ordered Mg$_{0.5}$Cd$_{0.5}$F$_{2}$ [Cmmm], point defect O$_{\mathrm{F}}$ (4-fold site), +1.5% equibiaxial strain parallel to (010), a {110} plane of the underlying tetragonal lattice, O doping level 12.5% by DFT-PBEsol -> lattice constant a 6.953 Å, lattice constant b 7.060 Å, lattice constant c 3.290 Å, mean distance from the doped site to its 4 nearest neighbours 2.249 Å, change in volume per atom 0.235 %